r2SCAN+U and HSE06 gives K2FeP2O7 (P-421m, No. 113) an ωLO,max of 1236 cm-1. DFT (r2SCAN) gives LaAlWO6 (P312, No. 149) an ωLO,max of 786 cm-1. r2SCAN and HSE06 predicts that Cs2Cu3HfF12 (R-3m, No. 166) has an ωLO,max of 595 cm-1. r2SCAN and r2SCAN+rVV10 predicts that P2TeSe6 (R3, No. 146) has an ωLO,max of 468 cm-1. r2SCAN+rVV10 and HSE06 gives CaMn2Sb2 (P-3m1, No. 164) an ωLO,max of 225 cm-1. DFT (r2SCAN) gives Pd2Sc2O7 (Fd-3m, No. 227) an ωLO,max of 719 cm-1. DFT (r2SCAN) gives Cs3B6H12S4Br (P63mc, No. 186) an ωLO,max of 2532 cm-1. r2SCAN+U predicts that AgCoPdO4 (Imma) has an ωLO,max of 649 cm-1. DFT (r2SCAN) gives Sc6WO12 (R-3, No. 148) an ωLO,max of 771 cm-1. r2SCAN and r2SCAN+rVV10 gives SnP2Se6 (R3, No. 146) an ωLO,max of 465 cm-1. r2SCAN+U and HSE06 predicts that Tutton salt Cs2Ni(SO4)2·6H2O has an ωLO,max of 3508 cm-1. r2SCAN and r2SCAN+rVV10 gives Pb2PdCl6 (P21/c, No. 14) an ωLO,max of 332 cm-1. DFT (r2SCAN) gives YCuS2 (P212121, No. 19) an ωLO,max of 364 cm-1. r2SCAN and r2SCAN+rVV10 gives Na2Se2 (P63/mmc, No. 194) an ωLO,max of 222 cm-1. DFT (r2SCAN) gives PtGeSe (Pca21, No. 29) an ωLO,max of 276 cm-1. DFT (r2SCAN) gives CsBeF3 (Pnma, No. 62) an ωLO,max of 994 cm-1. DFT (r2SCAN) gives CaAg2O4 (I41/a, No. 88) an ωLO,max of 651 cm-1. DFT (r2SCAN) predicts that RbSm(CO3)2 (C2/c, No. 15) has an ωLO,max of 1625 cm-1. DFT (r2SCAN) predicts that K3SbO3 (P213, No. 198) has an ωLO,max of 683 cm-1. r2SCAN and r2SCAN+rVV10 predicts that Sr5N2Se2 (C2/m, No. 12) has an ωLO,max of 425 cm-1. r2SCAN and r2SCAN+rVV10 predicts that Ho2Se3 (Fddd, No. 70) has an ωLO,max of 223 cm-1. DFT (r2SCAN) gives Ta2Ni3Se8 (Pbam, No. 55) an ωLO,max of 308 cm-1. DFT (r2SCAN) predicts that Ba3Ga10GeO20 (C2/m, No. 12) has an ωLO,max of 850 cm-1. r2SCAN and r2SCAN+rVV10 predicts that KSb2 (C2/m, No. 12) has an ωLO,max of 172 cm-1.